Calculations on Ni₆Ga₂O₉ in P3̄1m, no. 162 with r²SCAN+U yield a maximum on-site magnetic moment of 1.65 μ_B, a magnetization of 0.00 T and an energy of the lowest non-ferromagnetic order relative to the ferromagnetic state of -59.1 meV per magnetic atom.